Simulation summary

copper gallium silicide (Cu2GaSi) in P4/mmm, tetragonal
functional: LDA
calculated VBM–CBM gap: 0.00 eV